Computed values

| Compound | Space group | Case | Functional | Surface energy [J/m2] |
|---|---|---|---|---|
| Nb5Ge4 | Pnma | (111) surface | DFT-r2SCAN | 1.54 |
| layered perovskite SRO214 | No. 139 | (100)-oriented surface | DFT-r2SCAN | 1.23 |
| BaSrGdNbO6 | No. 4 | (112)-oriented surface | r2SCAN+rVV10 | 1.31 |
| Ba4MgTa10O30 | No. 44 | (010)-oriented surface | DFT-r2SCAN | 1.64 |
| HfIrCu | No. 63 | (201)-oriented surface | DFT-r2SCAN | 2.28 |
| Li2SnTeO6 | Pnn2 | (100) surface | DFT-r2SCAN | 1.09 |
| Ti7Ta8CoC16 | No. 2 | (013)-oriented surface, spin-paired calculation | DFT-r2SCAN | 1.66 |
| Na2ZrO3 | C2/c | (101) surface | DFT-r2SCAN | 0.82 |
| NbAuAl2 | No. 123 | (100)-oriented surface | DFT-r2SCAN | 1.93 |
| Ti2PdN | No. 194 | (0001)-oriented surface | DFT-r2SCAN | 1.92 |
| Cs3P2 | No. 15 | (111)-oriented surface | r2SCAN+rVV10 | 0.31 |
| La7GaTi8Sb8O48 | No. 149 | (0001)-oriented surface | DFT-PBEsol | 1.04 |